An O atom (neighbours Ga at 1.90 Å (which has 3 O), Ga at 1.91 Å (4 O), Ga at 1.93 Å (4 O); 2.35 Å from the defect) at an O vacancy (charge +1; the missing O was bonded to 1 In, 1 Ga and 1 Zn; nearest metals Ga at 1.7 Å, Zn at 1.9 Å, In at 2.3 Å, Ga at 2.8 Å and Ga at 3.3 Å) in InGaZnO4 (amorphous, low density, 5.53 g/cm³) was studied in HSE06 on r2SCAN geometries (remark: a learned potential made the glass; this form is never the stable one in HSE06), where its integrated s spin density within the atom's PAW sphere equals 0.007 electrons and its p-orbital spin population in the atom's PAW sphere equals 0.059 electrons.